Computed values

compound, symmetry, case, functional, remark, result
hydrogen interstitial in the subsurface region of Ir(100), -, "1.7 hydrogen atoms per nm², in the most stable of the sites lying up to 2.15 Å under the surface", rev-vdW-DF2, "the real surface reconstructs, unlike this one", maximum host-atom displacement 0.10 Å; host-lattice strain energy 0.20 eV
corundum (aluminum(III) oxide), -, "Si_{Al}, C3 geometry, q = +1", r2SCAN, -, average distance between the defect Si atom and 3 neighboring O atoms 1.767 Å; net integrated spin magnetization 0 Bohr magnetons
gaseous AlClI⁺, -, cation of: chloroiodoaluminium, ωB97M-V//ωB97X-D3(BJ), -, spin multiplicity of the ground state 1
Al₃Nb (niobium trialuminide), "I4/mmm, tetragonal", D0₂₂ phase, r2SCAN + defect scattering theory, "not checked against measurements; only the initial slope, as a whole at.% may add far less; may not be converged with the cell's size", "residual resistivity rise per at.% of Nb above stoichiometry, dilute limit, excess Nb replacing Al on the 2b Wyckoff site 136 μΩ-cm"
gaseous GaF3(CO)⁻, -, "doublet, anion of: carbonyltrifluorogallium", ωB97X-D3(BJ), -, zero-point vibrational energy 0.332 eV; lowest vibrational frequency in the harmonic approximation 60 cm^-1; harmonic wavenumber of the highest-frequency mode 1896 cm^-1
diffusion of subsurface H toward the Si-terminated TaSi₂(10-12) surface, -, "areal density 1.0 H atoms/nm², from the strongest binding site no more than 2.15 Å below the surface to the strongest one on it, ignoring tunnelling", BEEF-vdW + harmonic transition-state theory on rescaled rev-vdW-DF2 geometries and vibrations, not checked against measurements, lg(k/s⁻¹) at 200 °C 12.2; lg(k/s⁻¹) at 300 °C 12.4; lg(k/s⁻¹) at 400 °C 12.5
rutile tin(IV) oxide, "P4₂/mnm, tetragonal", Sc_{Sn}, HSE06, a lower state may be missing; the carriers may be the host's own; a charge may not be stable; a further charge may be stable; not checked against measurements, highest stable defect charge state 1 e
melt-quenched amorphous InGaZnO₄ (quench rate 270 K/ps), -, "O atom (bonded to 3 In and 1 Zn; 3.75 Å from the defect) at interstitial H (charge -1; as a hydroxyl; nearest metals Zn at 2.6 Å, Zn at 2.7 Å, Zn at 2.8 Å, In at 2.9 Å and In at 3.3 Å)", LAK on r2SCAN geometries, "such values missed their lab check; a learned potential made the glass; metals trap two of the electrons, and in HSE06 such forms are almost never as stable as charge +1; includes a lasting rearrangement of the glass; the sign means little, as η is near 1", ¹⁷O quadrupole coupling constant (C_Q) 1.73 MHz
BaPt2, Fd-3m, r2SCAN structure, HSE06 + Boltzmann transport with a constant mean free path, the same calculation in r2SCAN missed its lab check; the mean Hall coefficient's sign depends on the scattering that is assumed, ordinary low-field Hall coefficient RH at 295 K (negative for electrons) -3.76 ×10⁻¹⁰ m³/C
interstitial-type H defect near the boundary of non-crystalline HfO₂ on non-crystalline InGaZnO₄, -, "z = 1.9 Å into a-InGaZnO₄ (z = 0 at interface 1), nearest bonded atoms 1 O at q = +1 and 1 O at q = -1", HISS, one site in one model; shallow levels aren't counted; its depth differs with its charge, thermodynamically stable charge state for all Fermi levels in the gap of amorphous InGaZnO₄ 1 e
α-quartz SiO2, P3221, "B on Si's site next to P on Si's site, charge +1, spin 1/2, about C1 symmetry, nucleus: O with 1 B at 1.39 Å and 1 Si at 1.61 Å, 2.45 Å from the atom with the most spin", HSE06, -, ¹⁷O principal hyperfine coupling constant (smallest in magnitude) 4.65 MHz; intermediate-magnitude principal value of the ¹⁷O hyperfine tensor 5.71 MHz; largest-magnitude principal value of the ¹⁷O hyperfine tensor -11.2 MHz; A_iso^core(¹⁷O) 4.47 MHz
4H-carborundum, -, "F_{C}–Ga_{Si}, 4H polytype, charge 0, Cs symmetry, local vibrational mode: the only one, mainly a stretch of Si-F, in a phonon gap", HSE06 at r2SCAN's lattice, "its lab check passed, but had no case like this", ν_harm 700 cm^-1
β-Ga2O3, C2/m, "S on O's site, charge 0, on the O site with 3 Ga at 1.84 to 1.94 Å, atom: Ga with 3 O at 1.82 to 1.85 Å and 1 S at 2.18 Å, 2.2 Å from the defect", PBEsol ΔSCF on r2SCAN geometries, "such values missed their lab check, which had only other elements", Ga 2p binding energy shift with respect to the corresponding site in the pristine bulk 0.05 eV; Ga 2p BE shift referenced to the mean over Ga sites in the pristine host 0.11 eV
"missing O atom with H added, near the boundary of amorphous HfO₂ on amorphous In₃GaZn₂O₈", -, 0.0 angstroms inside the HfO₂ (amorphous) from interface 2, HISS, one site in one model; includes a wider rearrangement of the stack; a lower structure may be missing; the passivant doesn't stay bonded at the defect; not checked against measurements, "dissociation energy for release of a free H atom, EF = E_VBM of a-In₃GaZn₂O₈ 5.89 eV; binding energy with respect to atomic H (positive = exothermic binding) at EF = EV + Eg/2 of amorphous In₃GaZn₂O₈ 4.30 eV; dissociation energy for release of a free H atom, EF = E_CBM of a-In₃GaZn₂O₈ 2.70 eV"
clean (001) face of TiSi₂ in the C54 structure, -, "surface Ti atom (bonded to 7 Si, and to F and N of the adsorbate; 0.1 Å above the adsorbate-free surface's top heavy atom) beside reacted NF3 (split into N (on Si and Ti), F (on Si) and 2 × F (on Ti)), areal coverage of 0.64 per square nanometer", r2SCAN ΔSCF on r2SCAN+rVV10 geometries, "its lab check passed, but had no case like this; the thin slab distorts; the surface is metastable, as it has a lower form; its calibration, in a metal, may not carry over; other products may be lower", Fermi-referenced Ti 2p3/2 XPS binding energy calibrated to a single measured peak 454.57 eV
shorted FeCAP made of (001)-oriented Pca21 Hf₀.₅Zr₀.₅O₂ and Mo(110) electrodes, -, "8 cation planes thick, ordered alloy, bcc Mo strained to fit the film, abrupt single-domain model, polarization counted from cubic fluorite, with 1/2 O removed and 1/2 F added for each outermost cation at its top interface, polarized away from the top interface", RPBE on r2SCAN+rVV10 geometries, the same calculation in HSE06 missed its lab check, electron SBH at the interface on the tail side of the polarization vector 1.37 eV; electron Schottky barrier height with polarization pointing toward the interface 1.26 eV; p-type SBH (polarization away from the interface) 2.79 eV; hole barrier height for polarization directed toward the interface 2.90 eV
GaN (gallium mononitride), -, "Sn_{Ga}–V_{Ga}, total magnetic moment 1 μB for q = -1 and 0 μB for q = -2", HISS, -, configuration coordinate displacement ΔQ for the -1/-2 transition 1.69 amu^½ Å; maximum ionic displacement between the -1 and -2 charge states 0.11 Å
the gas-phase dissociation B(SiMe3)Cl2 → B(SiMe3)Cl + Cl, -, -, B2GP-PLYP-D3(BJ)//ωB97X-D3(BJ), not checked against measurements, D_0 5.04 eV
bare molybdenum(110), -, "reaction [C4H9O3P]H* + Ru(EtCp)2 → [C4H9O3P]Ru(EtCp)* + EtCpH (Ru(EtCp)2 = bis(ethylcyclopentadienyl)ruthenium) at a full inhibitor layer of butylphosphonic acid (bound by BuPO3H2 → PC4H10O3* + ½ H2; 5.9 per nm²), at a gas pressure of 10 Pa, in a 1.54 nm² simulation cell", transition-state theory on rev-vdW-DF2//r2SCAN+rVV10, "not checked against measurements; a structure isn't fully relaxed; from a constrained structure, not a true saddle; the final products' energy is unknown; with estimated vibrations", "log10 of the net turnover frequency in s⁻¹ at 150 °C, neglecting competing reactions -90.7; log10 of the net turnover frequency in s⁻¹ at 250 °C, neglecting competing reactions -73.7; log10 of the net turnover frequency in s⁻¹ at 350 °C, neglecting competing reactions -62.1"
"HN(CH₃)₂ adsorbed at the Si-terminated (011) face of MnP-structured RhSi, with axes b < a < c", -, -, detailed balance with unit sticking on r2SCAN+rVV10//rev-vdW-DF2, the same calculation in rev-vdW-DF2 missed its lab check on binding energies, common logarithm of the desorption rate coefficient k_des in s⁻¹ at 200 °C -1.0; common logarithm of the desorption rate coefficient k_des in s⁻¹ at 300 °C 2.0; common logarithm of the desorption rate coefficient k_des in s⁻¹ at 400 °C 4.2
gas-phase dissociative ionization e⁻ + MeOCH2CH2OMe → CH2OMe⁺ + CH2OMe + 2 e⁻, -, "parent molecule: 1,2-dimethoxyethane", ωB97M-V//ωB97X-D3(BJ), -, thermochemical onset at 0 K 10.39 eV
"a-SiCN:H (39 at.% H, Si₃₆N₂₂C₂₈H₅₄)", -, "reaction Si-H + CH3OH → Si-OCH3 + H2 of one molecule with one Si-H bond, one site selected as typical, initial bond length 1.49 Å, attacked Si linked to 2 H and 2 C, leaving-group H to 1 Si", rev-vdW-DF2 on r2SCAN+rVV10 geometries, "barely checked against measurements; the glass is a bond-switching model; probably about 0.2 eV too low, to judge by coupled cluster on molecules", relative TS energy ΔETS (w.r.t. the gas-phase reactant and guest-free glass) 1.29 eV; Ea (from the molecule's lowest state next to the bond) 1.79 eV
D022 Al₃Hf, -, structure optimized with r2SCAN, PBEsol + Boltzmann transport with a constant mean free path, the same calculation in r2SCAN missed its lab check, nH(295 K) from the magnitude of the mean Hall coefficient 2.61 ×10²² cm⁻³; 295 K Hall mobility per nm of MFP 1.57 cm² V⁻¹ s⁻¹
fluorosilicate glass (SiOF) with 7 atomic percent fluorine (model composition Si₃₆F₈O₆₈), -, one Kr atom, rev-vdW-DF2 on r2SCAN+rVV10 geometries, not checked against measurements; the glass is a bond-switching model, "median permeation barrier over 5 cells (highest point on the lowest-barrier path through the glass, relative to the free gas) 1.01 eV; activation energy for diffusion, from the most stable site to the top of the easiest path through the glass (median of 5 cells) 1.25 eV"
"Si(100)-(2×1), with one H on each dimer atom", -, "F atom (in F4S, which has no bond to the surface; bonded to S; F-S 1.68 Å; one of 2 alike) of reacted SF6 (split into F4S (with no bond to the surface) and 2 × F (on Si)), coverage 0.85 per nm²", r2SCAN ΔSCF on r2SCAN+rVV10 geometries, "its lab check passed, but had no case like this; other products may be lower; less sure, as electrons probably drifted into a level that the hole pulls down", F 1s core-electron binding energy (CEBE) from the adsorbate-free substrate's vacuum level on a scale anchored to one measured line 690.53 eV
Cu₂O(100) slab with 5.6 bridge-bonded OH per nm² (native Cu oxide model), -, "H2 adsorbed on a full inhibitor layer of acetic acid (bound by AcOH + OH* → C2H3O2* + H2O; 5.6 per nm²), A = 1.43 nm² per cell", HSE06-D3(BJ)//r2SCAN+rVV10, r2SCAN+rVV10 missed its lab check on layers' densities and losses; the reference surface relaxed to a lower form, "adsorption energy of the intact molecule, negative when bound -0.04 eV"
iPrOH adsorbed on amorphous HfO2 with 6.7 OH per nm², -, "molecular adsorption, coverage 0.84 nm⁻²", HSE06-D3//r2SCAN+rVV10, "not checked against measurements; one small patch, and a learned potential made the glass", "adsorption energy, defined as E(adsorbate/surface) − E(surface) − E(free adsorbate) -1.26 eV"
AlHI2 adsorbed on Al-terminated Al3Ti(110), -, -, detailed balance with unit sticking on r2SCAN+rVV10//rev-vdW-DF2, the same calculation in rev-vdW-DF2 missed its lab check on binding energies, common logarithm of the desorption rate coefficient k_des in s⁻¹ at 200 °C -8.2; common logarithm of the desorption rate coefficient k_des in s⁻¹ at 300 °C -3.8; common logarithm of the desorption rate coefficient k_des in s⁻¹ at 400 °C -0.7
Ru(acac)3 adsorbed on the Ru(10-15) surface, -, acac: acetylacetonate, rev-vdW-DF2, -, vibrational zero-point energy change accompanying adsorption -0.08 eV; net QTAIM charge on the adsorbate -1.21 e; work function shift on adsorption at 1 adsorbate per 1.69 nm² -1.26 eV; highest-frequency harmonic mode of the adsorbate 3108 cm^-1
Al-doped rutile TiO₂ with 2 Al replacing Ti and 1 O vacancy per 8 formula units, -, "lowest-energy arrangement considered, -1% biaxial epitaxial strain, (101) film, SG P1, axes as in ideal rutile", PBEsol on r2SCAN+rVV10 geometries, this method missed its lab check, high-frequency dielectric constant along a 5.65; high-frequency dielectric constant along b 5.63; high-frequency dielectric constant along c 6.52
polar orthorhombic ZrO₂ (space group 29) with cation-site Ba at 3.12% and compensating O vacancies on 1.56% of the O sublattice, -, "(111) film, +2% biaxial strain, Zr₃₁BaO₆₃ SQS cell, homogeneous polarization switching via Pbcm with O crossing the cation planes", PBEsol, the same calculation in r2SCAN+rVV10 missed its lab check; real films switch at far lower fields, "intrinsic coercive field for forward switching, from the steepest slope of the energy path 16.1 MV/cm; backward-switching intrinsic Ec, from the steepest gradient of the energy–polarization path 14.3 MV/cm"
non-crystalline In–Ga–Zn oxide with [In]:[Ga]:[Zn] = 1:1:2, -, "O atom (neighbours Ga at 1.88 Å (which has 4 O), Zn at 2.06 Å (4 O), In at 2.15 Å (6 O), In at 2.44 Å (6 O)), quenched, defect-free, sample ID 5", LAK ΔSCF on r2SCAN geometries, not checked against measurements; a learned potential made the glass, ΔEB(O 1s) with respect to the pristine-film O average 0.13 eV